DFT results

Task: estimate the r2SCAN+rVV10 result for triclinic C18H10CuN4O4 (01-1) [P-1] (terminated by H (out of CuCONH) over CH, CH (out of C2H), C (out of C2H), N, C, CuCON (out of CuCONH) and C).
Answer: unoccupied surface-state position below the conduction band edge 0.10 eV and mean tensile surface stress (τ11 + τ22)/2 0.1 N/m

Task: estimate the DFT (r2SCAN) result for monoclinic IrZnLa2O6 [P2_1/c].
Answer: calculated Eg (direct) 0.21 eV

Q: What does hybrid DFT (HSE06) give for a F dopant on an O site (FO) in monoclinic ZrSi2O6 [C2/c] (site 8f at 0.14 0.26 0.21) (remark: further charges may be stable)?
A: The (1+/0) charge transition level above the VBM is 5.34 eV, the (1+/0) charge transition level below the CBM is 1.44 eV, the (0/1-) charge transition level above the VBM is 5.75 eV and the (0/1-) charge transition level below the CBM is 1.04 eV.

Task: estimate the DFT (r2SCAN) result for inverse Heusler GaCoFe2 (100) (terminated by a half layer of FeCo over FeGa).
Answer: workfunction 4.5 eV

Task: estimate the DFT (r2SCAN) result for hexagonal Al3RhCa2 (0001) [P6_3/mmc] (terminated by a half layer of Rh over Ca).
Answer: workfunction 2.3 eV

Q: What does DFT (r2SCAN) give for orthorhombic CuTiB (100) [Cmcm] (terminated by CuTiB over CuTiB)?
A: The γ_surf is 3.0 J/m².

Task: estimate the DFT (r2SCAN) result for a dilute Si impurity in monoclinic MoTi5N6 [C2/m] (remark: it replaces Ti).
Answer: solution energy at the solubility limit 2.29 eV and misfit volume ΔV -3.2 Å³ per solute atom

Task: estimate the r2SCAN with HSE06 band edges result for Zn on the S site (ZnS) in zinc-blende ZnS [F-43m].
Answer: spectral width of the emission at T = 300 K (h⁺ capture, initial q = +1) 0.41 eV

Task: estimate the r2SCAN with HSE06 band edges result for interstitial H (H_i) in tetragonal Sr2TeF2 [I4/mmm].
Answer: (0/1-) charge transition level above the VBM 1.58 eV and (0/1-) charge transition level below the CBM 1.54 eV

Task: estimate the r2SCAN with HSE06 band edges result for a Br dopant on a S site (BrS) in orthorhombic YPS [Pnma] (site 4c at 0.49 0.25 0.69).
Answer: (1+/0) charge transition level above the VBM 0.89 eV and (1+/0) charge transition level below the CBM 0.02 eV

Task: estimate the DFT (r2SCAN) result for trigonal Hf2CN4 (01-11) [P-3m1] (terminated by N over N and Hf2C).
Answer: mean tensile surface stress (τ11 + τ22)/2 3.1 N/m

Task: estimate the r2SCAN+rVV10 with HSE06 band edges result for a Fe dopant on a B site (FeB) in h-BN (in the growth that favours it most).
Answer: formation energy with the Fermi level at midgap 4.22 eV